When CrBrI2 in Cmcm, orthorhombic is calculated with PBEsol+DMFT (remark: not the ground state), the long-time d-shell moment in the paramagnet (maximum over sites) is 3.259 μB and the instantaneous d-shell moment (maximum over sites) is 3.447 μB. When ZrVS2Se2 in P-6m2, hexagonal is calculated with PBEsol+DMFT, the long-time d-shell moment in the paramagnet (maximum over sites) is 0.704 μB, the instantaneous d-shell moment (maximum over sites) is 1.882 μB and the effective mass enhancement is 1.711. When titanium aluminum oxide (TiAlO3) in Pnma, orthorhombic is calculated with PBEsol+DMFT, the long-time d-shell moment in the paramagnet (maximum over sites) is 0.970 μB and the instantaneous d-shell moment (maximum over sites) is 1.319 μB. When Zn2SbTi3O8 in R-3m, rhombohedral ((10-10) in-plane biaxial strain of +2%, no out-of-plane cell relaxation) is calculated with PBEsol+DMFT, the long-time d-shell moment in the paramagnet (maximum over sites) is 0.353 μB, the instantaneous d-shell moment (maximum over sites) is 1.335 μB and the effective mass enhancement is 1.615.